Simulation summary

* α-cristobalite SiO2(101) with 4.9 single silanols per nm², reaction O-AlEt2* + N2O → O-AlEt(OEt)* + N2 (oxidant's insertion; following O-H* + AlEt3 → O-AlEt2* + C2H6; the grafted Al is bonded to one O and one OH of the surface), 1.63 nm² cell: r2SCAN+rVV10 zero-point vibrational energy (ZPVE) correction to the barrier from the adsorbed state -0.07 eV, zero-point energy of the transition state relative to that of the isolated reactants -0.05 eV, zero-point vibrational energy (ZPVE) correction to the adsorption energy prior to reaction 0.02 eV, ΔE$_{ZPE}$ of reaction, separated products minus separated reactants 0.02 eV
* H at an interstitial site in amorphous Al-Sn-Zn oxide (Al:Sn:Zn = 1:2:4 at. ratio): HSE06 (relaxed in HSE06) (remark: a learned potential made the glass; not checked against measurements) standard deviation across sites of the minimum activation energy for a single proton jump to another O, in the +1 charge state 0.24 eV
* F-covered monoclinic ZrO$_2$($\bar{1}$11), 18.0 F atoms/nm², reaction Zr* + 4 F* + 4 SiBr4(g) → Zr vacancy + ZrBr4(g) + 4 SiFBr3(g) at a top Zr atom (originally bonded to 6 F; already out on the surface, 6.4 Å from its lattice site), 1.33 nm² cell of a rebuilt version of the surface: RPBE//r2SCAN+rVV10 (remark: r2SCAN+rVV10 missed its lab check on which materials etch; the surface has many rebuilt forms, and lower ones may exist; the surface is metastable, as it has a lower form) overall reaction energy per atom removed 0.00 eV
* a-In–Ga–Zn–O with cation ratio In:Ga:Zn = 2:3:1, O atom (bonded to 1 In and 2 Ga; 3.31 Å from the defect) at an O vacancy (charge +2; the missing O was bonded to 2 In and 2 Ga; nearest metals Ga at 2.2 Å, In at 2.4 Å, In at 2.5 Å, Ga at 3.0 Å and Ga at 3.3 Å): HSE06 on r2SCAN geometries (remark: such values missed their lab check; a learned potential made the glass) NQCC C_Q for ¹⁷O 5.93 MHz
* reactant complex of the gas-phase ligand exchange Cu(P(CH3)3)(acac) + SiH2Cl2 → Cu(P(CH3)3)Cl + SiH2ClOC(CH3)(CHC(CH3)(O)), singlet; acac: acetylacetonate: r2SCAN-D4//ωB97X-D3(BJ) (remark: not checked against measurements) ΔH(298 K) relative to separated reactants -25.4 kJ mol⁻¹
* CoSi$_2$(111)/bcc Ta(110) coincidence interface with Si-terminated CoSi$_2$, Al on a Si site, substitution at the most open Si site, coverage one solute per 1.22 nm², 5:8 surface-cell coincidence, twist 24.7°, Ta strained 0.5%/-1.5%: DFT-r2SCAN (remark: not checked against measurements; an idealized interface, with no sites tried inside the Ta) impurity segregation energy with respect to a substitutional lattice site in bulk CoSi$_2$ (negative if bound) 0.39 eV
* Si$_{0.5}$Ge$_{0.5}$(100)-2×1 with 1 ML of Cl (one on every dimer atom), intact adsorbed Hf(NMe2)4, surface coverage 0.82 nm⁻²: r2SCAN on r2SCAN+rVV10 geometries (remark: one random arrangement of the alloy; at best metastable, as a reacted form is lower) E$_{vac}$(with adsorbate) − E$_{vac}$(without adsorbate) -1.18 eV
* Ni$_2$Si in Pnma, orthorhombic, Ca-for-Si substitution, element-rich limits at μ$_i$ = μ$_i$(pure element) or where a vacancy formation energy reaches zero, other compounds neglected: optB86b-vdW on r2SCAN geometries (remark: not checked against measurements) dissolution energy of Ca from bulk Ca (Ni-rich) 0.77 eV, dissolution energy of Ca from bulk Ca (Si-rich) 2.38 eV